C12H19NNiSi in P-1; r2SCAN+rVV10 shifted to the HSE06 gap; refractive index at 589 nm for light polarized at 41° to a 1.69; index of refraction at 589 nm for light polarized almost perpendicular to the ac-plane 1.78; refractive index at 41° from [001] at a wavelength of 589 nm 1.96
Ga2Si2O7 in C2/m; r2SCAN shifted to the HSE06 gap; refractive index at 589 nm nearly normal to the ab plane 1.73; b-axis refractive index at 589 nm 1.74; refractive index at 589 nm for light polarized at 4° to a 1.78
CdK2Br4 in P21; r2SCAN+rVV10 shifted to the HSE06 gap; b-axis refractive index at 589 nm 1.76; refractive index at 6° from [001] at a wavelength of 589 nm 1.76; refractive index (589 nm, nearly ⊥ bc plane) 1.77
C16H16BLiO20 in I-4; r2SCAN+rVV10 shifted to the HSE06 gap; ordinary index no at 589 nm (E ⊥ c) 1.52; n (E ∥ c, λ = 589 nm) 1.60
Ag3Sc3ZrS8 in R-3m; r2SCAN shifted to the HSE06 gap; ordinary index no at 589 nm (E ⊥ c) 3.04; n (E ∥ c, λ = 589 nm) 2.84
Cu3TlS2 in C2/m; r2SCAN shifted to the HSE06 gap; b-axis refractive index at 589 nm 3.70; refractive index at 589 nm for light polarized at 20° to a 3.77; refractive index at 41° from [001] at a wavelength of 589 nm 3.89
GdAgTl2I6 in P-3; r2SCAN+rVV10 shifted to the HSE06 gap; ordinary index no at 589 nm (E ⊥ c) 2.27; n (E ∥ c, λ = 589 nm) 2.22
UTl2GeSe4 in P2/m; r2SCAN+rVV10 shifted to the HSE06 gap; refractive index at 4° from [001] at a wavelength of 589 nm 3.44; refractive index (589 nm, nearly ⊥ bc plane) 3.49; b-axis refractive index at 589 nm 3.78